Simulation summary

| formula | space group | case | method | remark | substitution energy E_sub [eV] |
|---|---|---|---|---|---|
| hexagonal Au3Zn intermetallic | P-6m2 | Ag_Zn center, 1 out of 9 | GGA-PBEsol | doubtful | 0.49 |
| tetragonal magnesium thallium tin sulfide (MgTl2SnS4) | I-42m | Sb_Sn center, 1 out of 4 | GGA-PBEsol | - | 1.46 |
| MoP | P3m1 | W substituting for Mo, 1 in 18 | HSE | - | 0.56 |
| SrIr2B2 | Fddd | Al substituting for B, 1 in 12 | r²SCAN+SOC | doubtful: it includes the strain energy of another functional's geometry | 0.70 |
| triclinic rubidium indium sulfide (Rb4In2S5) | P-1 | Zn_In center (site 2 of 2), 1 out of 8 | MACE-MPA-0+D3(BJ) (machine-learned potential) | - | 0.28 |
| Ruddlesden–Popper Sr3Ti2O7 | I4/mmm | Se substituting for O (site 1 of 3), 1 in 28 | GGA-PBEsol | - | 5.29 |
| LaAl3O6 | C2/c | Y substituting for La, 1 in 4 | vdW-DF-cx | doubtful: it includes the strain energy of another functional's geometry | -0.15 |
| tetragonal platinum nickel silicide (PtNiSi) | P4/nmm | Ge_Si center, 1 out of 8 | r²SCAN | - | 0.87 |